{"compound": "Cu", "space_group": "Fm-3m", "system": "W-B pair (W on Cu's site and interstitial B), 108-site supercell", "method": "PBEsol on rescaled r2SCAN geometries", "remark": "not checked against measurements; the lone B has another site of nearly the same energy; only an order of magnitude, with no vibrational entropy", "log₁₀ K_pair at 100 °C (dilute-limit equilibrium ratio of pair concentration to the product of isolated-solute concentrations, all per host atom)": 8.0, "log₁₀ K_pair at 400 °C (dilute-limit equilibrium ratio of pair concentration to the product of isolated-solute concentrations, all per host atom)": 4.9}